MACE-MPA-0 (machine-learned potential) run on Ni3AuSn2 (space group P63/mmc), -0.75% biaxial strain in the (0001) plane finished: E_strain = 1.502 meV atom⁻¹, half-trace of the in-plane stress tensor (compression negative) = -1.931 GPa
PET-OMat-S (machine-learned potential) run on RhCo₆ (space group C2/m, no. 12), biaxial ε_∥ = +1.5%, (001) plane finished: E_strain = 5.432 meV atom⁻¹, half-trace of the in-plane stress tensor (compression negative) = 5.053 GPa